Computed values

Within DFT-r2SCAN, an O vacancy with 2 H added, near the interface between amorphous SiO2 and the amorphous InGaZnO4 beneath it (model 2) (1.2 Å into the amorphous InGaZnO4 from interface 1) (remark: one site in one model; one charge is only metastable; the passivant doesn't stay bonded at the defect; the defect moves or rebonds away from this site; includes a wider rearrangement of the stack; an unsure charge correction; the same calculation in HSE06 missed its lab check) is found to have a (+4/+3) charge transition level above the VBM of amorphous InGaZnO4 of 5.39 eV and a (+4/+2) charge transition level above the VBM of amorphous InGaZnO4 of 2.88 eV.